DFT results

| crystal | case | theory | remark | result |
|---|---|---|---|---|
| gaseous GeCl2(NCMe) | name: (acetonitrile)dichlorogermanium | ωB97X-D3(BJ) | - | zero-point energy 1.336 eV |
| gaseous InCl3(CO) | name: carbonyltrichloroindium | ωB97X-D3(BJ) | - | zero-point energy 0.275 eV; lowest harmonic wavenumber 42 cm-1; highest harmonic wavenumber 2311 cm-1 |
| gaseous B(NH2) | name: amidoboron | ωB97X-D3(BJ) | - | zero-point energy 0.691 eV |
| gaseous SiCl2(SH)⁺ | singlet, cation of: dichloro(sulfanyl)silicon | ωB97X-D3(BJ) | - | zero-point energy 0.397 eV; lowest harmonic wavenumber 166 cm-1; highest harmonic wavenumber 2705 cm-1 |
| gaseous Te(NH2)2⁻ | doublet, anion of: diamidotellurium | ωB97X-D3(BJ) | - | zero-point energy 1.326 eV; lowest harmonic wavenumber 135 cm-1; highest harmonic wavenumber 3574 cm-1 |
| gaseous ZnPh⁺ | singlet, cation of: phenylzinc | ωB97X-D3(BJ) | - | zero-point energy 2.465 eV |
| gaseous RhCp(C2H4)⁺ | doublet, cation of: (cyclopentadienyl)(ethylene)rhodium | ωB97X-D3(BJ) | - | zero-point energy 3.785 eV |
| gaseous InHEt2⁺ | doublet, cation of: diethylhydridoindium | ωB97X-D3(BJ) | - | zero-point energy 3.658 eV |
| gaseous SnMe3(Me-amd)⁻ | doublet, rearranged, anion of: (N,N'-dimethylacetamidinato)trimethyltin | ωB97X-D3(BJ) | the ion is at best metastable | zero-point energy 6.451 eV |
| gaseous InMe2(SMe)⁻ | doublet, anion of: (methanethiolato)dimethylindium | ωB97X-D3(BJ) | - | zero-point energy 2.940 eV |
| gaseous RhO(OH)⁻ | quartet, anion of: hydroxooxorhodium | ωB97X-D3(BJ) | - | zero-point energy 0.379 eV |
| gaseous MoCl3(NEtMe)⁺ | doublet, cation of: trichloro(ethylmethylamido)molybdenum | ωB97X-D3(BJ) | - | zero-point energy 3.159 eV |
| gaseous SbF5 | name: antimony pentafluoride | ωB97X-D3(BJ) | - | zero-point energy 0.315 eV; lowest harmonic wavenumber 96 cm-1; highest harmonic wavenumber 731 cm-1 |
| gaseous HfF2(NMe2) | name: (dimethylamido)difluorohafnium | ωB97X-D3(BJ) | - | zero-point energy 2.328 eV |
| gaseous SiMe2(NHtBu)⁺ | singlet, cation of: (tert-butylamido)dimethylsilicon | ωB97X-D3(BJ) | - | zero-point energy 5.856 eV |
| gaseous MoCp(OMe)⁺ | quartet, cation of: (cyclopentadienyl)(methoxo)molybdenum | ωB97X-D3(BJ) | - | zero-point energy 3.480 eV |
| gaseous H2CN⁺ | singlet, rearranged, cation of: methaniminyl radical | ωB97X-D3(BJ) | - | zero-point energy 0.766 eV; lowest harmonic wavenumber 697 cm-1; highest harmonic wavenumber 3646 cm-1 |
| gaseous Co(OH)2⁻ | triplet, anion of: dihydroxocobalt | ωB97X-D3(BJ) | - | zero-point energy 0.658 eV; lowest harmonic wavenumber 152 cm-1; highest harmonic wavenumber 3854 cm-1 |
| gaseous RuOF2⁻ | doublet, anion of: difluorooxoruthenium | ωB97X-D3(BJ) | - | zero-point energy 0.159 eV |
| gaseous GeCl2(PH3) | name: dichloro(phosphine)germanium | ωB97X-D3(BJ) | - | zero-point energy 0.812 eV; lowest harmonic wavenumber 56 cm-1; highest harmonic wavenumber 2557 cm-1 |
| gaseous InMe2(OiPr) | name: isopropoxodimethylindium | ωB97X-D3(BJ) | - | zero-point energy 4.613 eV |
| gaseous HfF(NH2)⁻ | doublet, anion of: amidofluorohafnium | ωB97X-D3(BJ) | - | zero-point energy 0.656 eV; lowest harmonic wavenumber 83 cm-1; highest harmonic wavenumber 3646 cm-1 |
| gaseous SiMe2(OtBu)⁺ | singlet, cation of: (tert-butoxo)dimethylsilicon | ωB97X-D3(BJ) | - | zero-point energy 5.485 eV |
| gaseous Pd(hfac)⁺ | singlet, cation of: (hexafluoroacetylacetonato)palladium | ωB97X-D3(BJ) | - | zero-point energy 1.856 eV |